DFT results

PBEsol predicts that the (110) surface of Rh8Co (I4/mmm) (11.3 Å film) (remark: not the ground state) has a D(E) averaged from about 0.2 eV below to about 0.2 eV above EF of 1.569 states/eV per atom, a spin polarization near the Fermi level of 3.78 % and a maximum local spin moment of 1.544 μB.
LDA gives the (110) surface of NiAu4Ag (P4/mmm) (8.1 Å film) a D(E) averaged from about 0.2 eV below to about 0.2 eV above EF of 0.784 states/eV per atom.
rVV10 predicts that a sheet of HfZrVS6 (R3) (2 layers) has a D(E) averaged from about 0.2 eV below to about 0.2 eV above EF of 0.548 states/eV per atom, a spin polarization near the Fermi level of 99.87 % and a maximum local spin moment of 1.037 μB.
r2SCAN predicts that a (110)-cut slab of La3Ag2Zn (~11 Å slab cut parallel to {110} of the cubic parent structure, with Y occupying the outermost La sites) has a D(E) averaged from about 0.2 eV below to about 0.2 eV above EF of 0.950 states/eV per atom.
PBEsol gives the (10-10) surface of Ca2Pd6As3 (P-62m) (6.3 Å film) a D(E) averaged from about 0.2 eV below to about 0.2 eV above EF of 0.707 states/eV per atom.
MS1 gives BaMg2AuZn(100) surface (I4mm) (4.5 Å thin film) a D(E) averaged from about 0.2 eV below to about 0.2 eV above EF of 0.659 states/eV per atom.
HSE06 gives ZrNiSi(100) surface (Imm2) (9.8 Å thin film) a D(E) averaged from about 0.2 eV below to about 0.2 eV above EF of 0.537 states/eV per atom.
r2SCAN predicts that FeCu2Al4(101) surface (I4/mmm) (7.6 Å thin film) has a D(E) averaged from about 0.2 eV below to about 0.2 eV above EF of 0.581 states/eV per atom.
HSE06 gives CaNi2In2(010) surface (C2/m) (7.9 Å thin film) a D(E) averaged from about 0.2 eV below to about 0.2 eV above EF of 0.464 states/eV per atom.
HSE06 gives a (100)-cut slab of TiAu (ca. 14 Å thick, outermost gold exchanged for copper) a D(E) averaged from about 0.2 eV below to about 0.2 eV above EF of 0.455 states/eV per atom, a spin polarization near the Fermi level of 5.57 % and a maximum local spin moment of 1.340 μB.
PBEsol predicts that Sr6Pt2Au(11-20) surface (P-31m) (7.4 Å thin film) has a D(E) averaged from about 0.2 eV below to about 0.2 eV above EF of 0.636 states/eV per atom.
PBEsol gives Mo2CrRuN4(10-10) surface (P-3m1) (9.7 Å thin film) (remark: doubtful) a D(E) averaged from about 0.2 eV below to about 0.2 eV above EF of 0.697 states/eV per atom, a spin polarization near the Fermi level of 4.95 % and a maximum local spin moment of 1.044 μB.
HSE06 gives the (110) surface of Ta5Rh (P4/mmm) (4.6 Å film) a D(E) averaged from about 0.2 eV below to about 0.2 eV above EF of 1.001 states/eV per atom.
r2SCAN predicts that CrAl8 (I4/mmm) has a D(E) averaged from about 0.2 eV below to about 0.2 eV above EF of 0.466 states/eV per atom, a spin polarization near the Fermi level of 5.45 % and a maximum local spin moment of 3.096 μB.
HSE06 gives a (10-10)-cut slab of La2Ir (ca. 11 Å thick, outermost lanthanum exchanged for lutetium) a D(E) averaged from about 0.2 eV below to about 0.2 eV above EF of 0.567 states/eV per atom.
v2-sregTM gives BaGa (I4/mmm) a D(E) averaged from about 0.2 eV below to about 0.2 eV above EF of 0.842 states/eV per atom.